Calculated properties

Co(acac)2 adsorbed on Co/Si-terminated CoSi(100) precovered with 2.6 N(CH3)2 per nm², 1.56 nm² cell, acac: acetylacetonate | rev-vdW-DF2 | q_Bader(ads) -0.94 e | ΔΦ_ads -0.23 eV | highest adsorbate normal-mode frequency (harmonic approximation) 3101 cm⁻¹
wet-chemical oxidation of silicon by an aqueous HCl/H₂O₂ mixture as modeled at the Si-Si bond of the SiF₃-SiH₃ cluster, nonconcerted oxidation, 3 additional explicit H₂O, 1 M preformed etchant complex | ωB97M-V/C-PCM//B3LYP-D4 (remark: this method missed its lab check) | Gibbs free energy of the reactant complex relative to the separated reactants at 25 °C 29.9 kJ/mol | ΔGIM relative to the sum of the isolated reactants (adduct intermediate, T = 25 °C) 61.3 kJ/mol | Gibbs free energy of TS2 relative to separated reactants (formation of 2 Si–O bonds, Si–Si and O–O cleavage, 25 °C) 73.1 kJ/mol | free energy of the product complex with respect to the isolated reactants at 25 °C -517.7 kJ/mol
a Si dangling bond (backed by three Si) near the interface of Al2O3 on Si(001), 0.5 Å into the Si from interface 2, the lower (001) face of Si against Al2O3, total charge 0, reaction: among the atoms of Si• + HCl, a step that breaks O-H | RPBE (remark: one path at one site in one model; a more direct path may be much lower; more than one step, with one saddle converged; the path dips below its end; not checked against measurements) | Ea,rev 0.18 eV
a free-standing (101) film of 6 cation layers cut from polar orthorhombic (Pca21) HfO2, polar axis c, with 3 H2O taken up on each face and 1 × (H⁺ taken off on the positive face and H⁺ added on the negative face) per 36 Å² cell | r2SCAN+rVV10 (remark: not checked against measurements; the bare film is only metastable; sensitive to the arrangement of H) | shift in bulk-based ionization potential from the bare-slab value (averaged over both surfaces) -1.25 eV
cubic Y2O3 (space group Ia-3), Bi on Y's site, on the Y site with 6 O neighbours at a mean 2.28 Å, net spin 1 μB at charge -1 and 0 μB at charge -2, in a metastable form at charge -2 | HSE06 (remark: one charge is never the lowest (negative U); such barriers missed their lab check, and real ones can be far lower) | classical electron trapping barrier from configuration-coordinate potential energy curves, defect charge -1 before capture 0.01 eV | Marcus electron-capture barrier, q = -1 0.01 eV
bare cubic TaN(100), distorted, Si atom (in C3H9Si; bonded to 3 C, and to N of the surface) of reacted SiMe3(OMe) (split into C3H9Si (on N) and CH3O (on Ta)), coverage 0.65 per nm² | r2SCAN on r2SCAN+rVV10 geometries (remark: the thin slab distorts; the surface is metastable, as it has a lower form; other products may be lower) | ground-state Bader charge of Si 2.84 e | final-state partial charge on Si from Bader analysis, including the charge of the core hole 2.11 e | gain in QTAIM electron population of the adsorbate due to the core hole (exaggerates the charge transfer) 0.61
the reaction HCOOH* → CHOH* + O* on Rh(111) precovered with 3.0 PF3 per nm², 1.01 nm² cell | optB88-vdW//rev-vdW-DF2 (remark: the same calculation in rev-vdW-DF2 missed its lab check on clean surfaces' barriers; the barrier may be too high, as the path starts above the reactants' lowest state; any barrier to entering the layer is left out) | energy of the activated complex relative to the reactant in the gas phase 0.17 eV
the reaction H2O* → OH* + H* on Mo(321) precovered with 1.2 PhEt per nm², 1.67 nm² cell, PhEt: ethylbenzene | rev-vdW-DF2 (remark: not checked against measurements) | reaction energy with each species adsorbed separately -1.74 eV
amorphous indium gallium zinc oxide with an atomic ratio of In:Ga:Zn = 1:4:1, O atom (bonded to 1 In and 2 Ga; 2.97 Å from the defect) at an O vacancy holding two H (charge +2; as one H on metal and a hydroxyl; the missing O was bonded to 2 Ga and 1 Zn; nearest metals Ga at 1.9 Å, Ga at 2.2 Å, Zn at 2.6 Å, Ga at 3.0 Å and Ga at 3.6 Å) | r2SCAN (remark: such values missed their lab check; a learned potential made the glass) | ¹⁷O quadrupole coupling C_Q (eQV_zz/h) 5.37 MHz | EFG asymmetry parameter η 0.47
amorphous ZrO2 between TiN(001) electrodes with 5.2 more O per nm², Ti atom (bonded to 5 N at 1.92 to 2.14 Å; 2.2 Å from the defect's centre; 0.3 Å into the electrode from the electrode's outer plane) at an O vacancy (1.9 Å into the amorphous ZrO2 from the electrode's outer plane) in a stack | r2SCAN ΔSCF (remark: atoms' shifts narrowly missed their lab check; one small model of the interface; a lower structure may be missing) | Ti 2p chemical shift relative to the same atom in the absence of the defect -0.68 eV
bixbyite In₂O₃ (space group Ia3̄, #206), complex formed by Zn on the In site and Ga on the In site (Zn_In–Ga_In), charge 0, spin 1/2, on the In site with 6 O at a mean 2.18 Å and the In site with 6 O at a mean 2.19 Å, about C1 symmetry, nucleus: In with 6 O at 2.13 to 2.27 Å, 4.83 Å from the atom with the most spin | DD-PBE0 on HSE06 geometries (remark: a lower, rearranged state exists; the sign means little, as η is near 1) | CQ(¹¹⁵In) 99.2 MHz
4H-SiC(0001̄):H (one H per top C atom) following adsorption of 24.4 O per square nanometre, lateral cell area of 0.98 nm² | r2SCAN+rVV10 (remark: a rebuilt layer, which a real surface needn't reach; from a provisional projection; on the hexagonally stacked one of this polytype's two terraces) | average ICOHP(O–Si) (added O bound to 2 Si, one or more of which sit over 0.6 Å above it) -8.76 eV | bond order (ICOBI) averaged over the bonds from added O to its Si neighbours (2 bonded, one or more over 0.6 Å higher than the O) 0.76
solid Ta(C2H6NO)(NMe2)4 (C2H6NO has SMILES CN(C)[O-]), molecular crystal, space group Pca21, 8 formula units per primitive cell | rev-vdW-DF2 (remark: this method missed its lab check on differences between like compounds; this functional's sublimation energies depend on the pseudopotentials) | static energy of sublimation ΔE_sub, phonons and molecular vibrations excluded 102.7 kJ/mol | Δ_subH at 298 K (approximated by static Δ_subE − 2RT) 97.7 kJ/mol | intermolecular cohesive energy (molecules fixed in their crystal conformation) 104.9 kJ/mol | energy change on relaxing an isolated molecule from its crystal geometry -2.2 kJ/mol
amorphous ternary oxide containing indium and gallium in a mole ratio of 1 to 2, In atom (bonded to 5 O; 2.44 Å from the defect) at interstitial H (charge +1; as a hydroxyl; nearest metals Ga at 2.3 Å, In at 2.4 Å, In at 2.6 Å, Ga at 2.7 Å and In at 2.9 Å) | HSE06 on r2SCAN geometries (remark: such values missed their lab check, which had only other elements; a learned potential made the glass) | ¹¹⁵In C_Q -195 MHz
c-BP, Nb on the B site (Nb_B), chemical potentials referenced to the elemental phases | rev-vdW-DF2 with HSE06 band edges (remark: not converged with the cell's size; not checked against measurements) | defect formation energy E^f for a mid-gap Fermi level 5.51 eV | favoured charge state with the Fermi energy at the middle of the band gap 0.00 e
gas-phase reaction between TiI₄ and SiHCl yielding the insertion product Ti(SiHClI)I₃ | CCSD(T)//ωB97X-D3(BJ) (remark: the same calculation in ωB97M-V missed its lab check on transition metals' reaction enthalpies) | ΔrH(298 K) -115.0 kJ/mol
amorphous indium gallium zinc oxide with an atomic ratio of In:Ga:Zn = 3:1:1, H atom (neighbours In at 1.75 Å (which has 4 O), In at 2.44 Å (5 O); nearest O at 2.36 and 2.48 Å) at an O vacancy with one H 2.7 Å away (charge -1; as H on metal; the missing O was bonded to 4 In; the metals nearest to the vacant site are In at 1.9 Å, In at 2.3 Å, In at 2.6 Å, In at 2.7 Å and In at 2.8 Å) | LAK on r2SCAN geometries (remark: such values missed their lab check, which had only other elements; a learned potential made the glass; it may ionize in a larger cell; metals trap two of the electrons, and in HSE06 such forms are almost never as stable as charge +1) | ²H NMR quadrupolar coupling parameter C_Q 0.055 MHz | EFG asymmetry parameter η 0.24
gaseous Ir(allyl), name: (allyl)iridium | binary-encounter-Bethe (BEB) theory on G0W0 levels//ωB97X-D3(BJ) (remark: not checked against measurements) | electron-impact ionization rate constant (Maxwellian EEDF, Te = 2 eV) 2.1e-15 m³/s | electron-impact ionization rate constant (Maxwellian EEDF, Te = 3 eV) 1e-14 m³/s | electron-impact ionization rate constant (Maxwellian EEDF, Te = 5 eV) 4.4e-14 m³/s | electron-impact ionization rate constant (Maxwellian EEDF, Te = 10 eV) 1.7e-13 m³/s
O vacancy near the interface of HfO2/SiO2 on Si(001) (model 2), 3.1 Å into the amorphous HfO2 from interface 3, the second interface of SiO2 with HfO2, at a site bonded to 3 Hf, Fermi level at the VBM of Si, against O2 molecules | HSE06 (remark: one site in one model; a nearby site is lower; a lower state of another sort isn't counted; includes a wider rearrangement of the stack; not converged with the cell's size; a lower structure may be missing; not checked against measurements) | formation energy of the defect with charge q = +2 4.15 eV
(Sr, Mo)-codoped t-HfO₂ (P42/nmc) with dopants on 6.25% and 6.25% of cation sites, respectively, σ = 0, single SQS configuration, Hf₂₈Sr₂Mo₂O₆₄ | LDA (remark: the same calculation in r2SCAN+rVV10 missed its lab check; the tetragonal cell is distorted, and is tetragonal only on average) | ⟨ε^S⟩, static relative permittivity 30.9 | lowest principal static dielectric constant at constant strain 25.1 | second-largest principal static permittivity at constant strain 30.3 | maximum principal value of the clamped static dielectric tensor (constant strain) 37.3
a bilayer of WSiGeN4 (N-Ge-N-W-N-Si-N from the bottom) on WSiGeN4 (N-Si-N-W-N-Ge-N from the bottom) in AbBcBbA BcCaCcB stacking, sites lettered from the bottom, anions in capitals | HSE06 on r2SCAN+rVV10 geometries (remark: not checked against measurements) | energy of the valence band top at the Gamma point measured from the vacuum level above -5.182 eV | fraction of the VBM state localized on layer 1 from the bottom 72 % | fraction of the VBM state localized on layer 2 from the bottom 28 % | CB edge position (K point) vs. top vacuum level -3.128 eV | contribution of layer 1 from the bottom to the conduction band minimum 0.00 % | contribution of layer 2 from the bottom to the conduction band minimum 100 %
amorphous InGaZnO₄ slab bearing 6.9 OH per square nanometer of surface, band of the bend of OH bonded to two Zn (the lower in wavenumber of 2 such; one mode per cell) at the reacting site after the step O-H* + O-ZnEt* → (O)2Zn* + C2H6 (earlier: ZnEt2 binds at O-H and loses Et as C2H6), lateral cell size 1.2 nm² | r2SCAN+rVV10 (remark: such values missed their lab check in r2SCAN+rVV10; one small patch, and a learned potential made the glass; the product may have lower forms; less sure, as it couples to atoms that were held) | harmonic frequency 714 cm⁻¹ | harmonic wavenumber with deuterium substituted for hydrogen 519 cm⁻¹
second transition state in the aqueous oxidation of the Si-Si bond of Si(OH)3-Si(SiH3)3 (a cluster model of silicon) by peracetic acid, 3 further explicit waters, etchant at 1 mol/L, multistep oxidation; at this point: H transfer | B3LYP-D4/C-PCM | Si–Si(leaving group) distance 2.371 Å | imaginary-mode frequency νi (magnitude) 560 cm⁻¹
combined attack of HF and H₃O⁺ on a SiH(OH)₂-GeH₃ cluster representing SiGe with Si–Ge bond rupture in aqueous medium, associative mechanism, 3 additional explicit waters, preformed etchant complex at 1 mol/L | ωB97M-V/C-PCM//B3LYP-D4 (remark: this method missed its lab check; the change with temperature is unreliable; ωB97M-V's barriers for Ge and SiGe are far above those from measured etch rates) | log10 of the pseudo-first-order Eyring rate constant per bond in s⁻¹ at 80 °C and 1 mol/L preassociated etchant -2.0
Cl on O's site in amorphous Ga-Zn oxide (Ga:Zn = 1:1), at an O site originally bonded to Ga at 1.84 Å, Ga at 1.86 Å, Zn at 1.94 Å | HSE06 (remark: a learned potential made the glass; not checked against measurements; one site in one model; includes a lasting rearrangement of the glass) | incorporation energy of ½Cl₂ into the O vacancy (initial charge 0, final charge +1, Fermi energy at the CBM, negative if exothermic) -0.94 eV
IrSi (space group Pnma), added Sn atom, having taken the site of one Si, which it pushed off | r2SCAN | Sn Bader charge 0.96 e | local magnetic moment on Sn 0 Bohr magnetons | trace of the relaxation volume tensor 23.8 Å^3 | d_min(Sn-Ir) 2.62 Å | d_min(Sn-Si) 2.83 Å
reconstructed F-terminated a-SiO₂ surface, one impact of a neutral 50 eV Ar atom, at normal incidence, lateral offsets 0.81 Å from F at the top and 1.47 Å from Si 1.3 Å down from the top, surface at 0 K | r2SCAN molecular dynamics (remark: the total energy wasn't well conserved; one trajectory, not a mean; a learned potential made the glass) | kinetic energy of the retained atoms at the end of the 700 fs run 6.00 eV | increase in potential energy at the end of the 700 fs run 7.90 eV | energy extracted by the damping forces emulating the rest of the solid over the whole 700 fs run 37.79 eV
hydroxylated anatase TiO2(001), with 4.7 terminal OH per nm², C atom (bonded to O and 2 C; one of 2 alike) of intact adsorbed acetylacetone (enol), coverage 0.78 per nm² | r2SCAN ΔSCF on r2SCAN+rVV10 geometries (remark: not checked against measurements; the real surface's full reconstruction is left out) | initial-state part of the C 1s shift (relative to C bonded to O and 2 C in gaseous Hacac, C-O 1.25 Å, C-C 1.43 to 1.50 Å) 1.46 eV
amorphous indium gallium zinc oxide with an atomic ratio of In:Ga:Zn = 10:1:1, O atom (neighbours Ga at 1.85 Å (which has 4 O), In at 2.05 Å (4 O), In at 2.46 Å (6 O); 3.06 Å from the defect) at an O vacancy (charge +1; the missing O was bonded to 3 In; nearest metals In at 2.2 Å, In at 2.3 Å, In at 2.8 Å, Zn at 3.6 Å and In at 3.7 Å) | HSE06 on r2SCAN geometries (remark: not checked against measurements; a learned potential made the glass; it may ionize in a larger cell; this form is never the stable one in HSE06) | A_iso(¹⁷O) -41.4 MHz | oxygen-17 principal hyperfine parameter A of smallest magnitude -31.4 MHz | intermediate-magnitude principal component of the oxygen-17 hyperfine interaction -31.7 MHz | ¹⁷O hyperfine tensor eigenvalue of greatest magnitude -61.1 MHz
(101̄0) face of AlN with no adsorbed species, recoil ejection of Al from the surface, primary knock-on atom Al, 0.76 Å deeper than the outermost atom, 4 Al–N bonds to the slab, directed along the normal toward vacuum, 0.93 nm² cell, 0 K | r2SCAN (remark: not checked against measurements) | single-point removal energy of neutral Al with no geometry optimization 13.87 eV
gaseous HfCl3(OAc), name: (acetato)trichlorohafnium | G0W0@ωB97X-D3(BJ)//ωB97X-D3(BJ) (remark: not checked against measurements) | vertical ionization energy from occupied level 13 (counted from the HOMO, degenerate levels as one) 17.3 eV | vertical ionization energy from occupied level 14 (counted from the HOMO, degenerate levels as one) 17.5 eV | vertical ionization energy from occupied level 15 (counted from the HOMO, degenerate levels as one) 17.8 eV | vertical ionization energy from occupied level 16 (counted from the HOMO, degenerate levels as one) 19.6 eV | vertical ionization energy from occupied level 17 (counted from the HOMO, degenerate levels as one) 24.4 eV | vertical ionization energy from occupied level 18 (counted from the HOMO, degenerate levels as one) 24.6 eV
Si(111) with one H on each top Si atom, etch step (*Si)SiF3 + F(g) → *Si• + SiF4(g) (F• breaking the last Si-Si back bond), lateral cell area of 1.15 nm² | HSE06-D3(BJ)//r2SCAN+rVV10 (remark: not checked against measurements) | ΔEr from isolated reactants to desorbed products -3.50 eV